Computed values

Task: estimate the r2SCAN with semicore states result for a Ga atom (bonded to 4 O at 1.85 to 1.92 Å) in indium gallium oxide (amorphous, 3 In per 1 Ga) (quenched structure 7, no defects) (remark: such values missed their lab check; a learned potential made the glass).
Answer: nuclear quadrupole coupling constant C_Q of ⁷¹Ga 15.4 MHz